triclinic sodium indium arsenide (NaInAs) (P-1, No. 2) / SevenNet-l3i5 (machine-learned potential) / volume: 28.3 Å³/atom
rhombohedral copper silver aluminum oxide (Cu3AgAl4O8) (R-3m, No. 166) / DFT-PBEsol / elastic constant C44: 34.99 GPa / highest zone-centre vibration of the computed cell: 744.2 cm⁻¹ / energy of mixing from CuAlO2 and AgAlO2 in the R-3m structure: 11.59 meV/atom / Poisson's ratio (Hill average): 0.308 / longitudinal speed of sound in a polycrystal: 7.201 km/s / transverse speed of sound in a polycrystal: 3.791 km/s
orthorhombic strontium cobalt phosphide (SrCo5P2) (Immm, No. 71) / PET-OMat-S (machine-learned potential) / shear modulus (Hill average): 76.35 GPa / Young's modulus (Hill average): 193.4 GPa / highest zone-centre vibration of the computed cell: 440.1 cm⁻¹ / Poisson's ratio (Hill average): 0.266 / longitudinal speed of sound in a polycrystal: 5.870 km/s / transverse speed of sound in a polycrystal: 3.312 km/s
tetragonal Ba2Au3Sn4Bi intermetallic (P-4m2, No. 115), neutral Ba vacancy defect (Vac_Ba), supercell size: 30 atoms / DFT-HSE06 / density of states within about 0.4 eV of the Fermi level: 0.338 states/eV per atom
Zn2CdTe3 (Cmc21) / DFT-HSE06 / theoretical band gap: 1.93 eV
monoclinic As1 Sb1 Se2 Y4 (P2/m, No. 10), neutral Y vacancy defect (Vac_Y) (next to 2 As, 1 Sb and 3 Se), supercell size: 32 atoms / DFT-HSE06 / density of states within about 0.4 eV of the Fermi level: 0.253 states/eV per atom
triclinic Cl4 N6 S3 Se1 V2 (P1, No. 1) / PET-OMat-S+D3(BJ) (machine-learned potential) / bulk modulus: 13 GPa
orthorhombic As3 Sb1 Se6 (Pmc21, No. 26) / r²SCAN+D3(BJ) / hole mass (harmonic mean over directions): 0.616 m_e / energy of mixing from Sb2Se3 and As2Se3 in the Pnma structure: 9.469 meV/atom
Co2AgCu (R-3m), (11-20) surface, 3.9 Å film / DFT-HSE06 (remark: doubtful: it includes the strain energy of another functional's geometry) / surface energy: 1.19 J/m2
W2S3Se (Cm) / PET-OMat-S+D3(BJ) (machine-learned potential) / volume: 18.2 Å³/atom
monoclinic Ba1 Ca1 O6 Sr1 Ta1 (Cm, No. 8) / DFT-r2SCAN (remark: doubtful: the cell and its end members may not have kept one structure) / energy of mixing from Ba2CaTaO6 and Sr2CaTaO6 in the C2/m structure: 5.806 meV/atom
monoclinic lithium copper oxide (Li5CuO4) (C2/m, No. 12) / DFT-HSE06 / theoretical gap between filled and empty levels: 2.671 eV
orthorhombic PtPd14Bi intermetallic (Amm2, No. 38), neutral Pd vacancy defect (Vac_Pd) (site 2 of 7), 32-atom cell, μ_i = μ_i(pure element) / DFT-r2SCAN / formation energy: 1.10 eV
cubic lanthanum iron fluoride (LaFeF6) (Fm-3m, No. 225), (001) face, 12.8 Å thick layer / DFT-PBEsol / magnetic moment: 0.62 μB/atom
SrBi2O6 (P63/mcm), neutral Bi vacancy, 36-atom cell / r²SCAN+D3(BJ)-ATM / net spin moment of the cell: 5 μB / largest spin moment on one atom: 0.792 μB
Cd3S2Te (P63mc), (10-10) surface, 3.7 Å film / DFT-r2SCAN / surface energy: 0.27 J/m2
tetragonal lanthanum iridium cobalt silicide (LaIrCoSi2) (I-4m2, No. 119), neutral Si antisite on the Co site (Si_Co), 25-atom cell, μ_i = μ_i(pure element) / DFT-PBEsol / formation energy: 1.15 eV
rhombohedral Ge1 La8 S3 Se4 (R-3m, No. 166) / DFT-PBEsol / bulk modulus: 78 GPa
monoclinic zirconium cobalt silicide (Zr3CoSi3) (C2/m, No. 12), Mo substitutional on Zr (Mo_Zr) (7-fold site), 1 out of 18 / DFT-PBEsol / density of states within about 0.4 eV of the Fermi level: 0.555 states/eV per atom
hexagonal Ca2Mg3Ir intermetallic (P63/mmc, No. 194), Zr substitutional on Ca (Zr_Ca), 1 out of 12 / DFT-r2SCAN / substitution energy: 0.13 eV
monoclinic strontium manganese tin oxide (Sr2Mn2SnO8) (C2/m, No. 12), (110) face, 15.5 Å thick layer / DFT-PBEsol / surface energy: 0.80 J/m2
rhombohedral magnesium zinc selenide (Mg4ZnSe5) (R3m, No. 160), (11-20) face, 4.1 Å thick layer / N12-SX (remark: doubtful: it includes the strain energy of another functional's geometry) / surface energy: 0.36 J/m2
rhombohedral Ge1 Hf1 O3 (R3m, No. 160), (11-20) face, 5.8 Å thick layer / DFT-r2SCAN / surface energy: 0.73 J/m2
tetragonal Br2 Cl4 Pd1 Tl2 (I4/mmm, No. 139) / HSEsol / theoretical band gap: 1.39 eV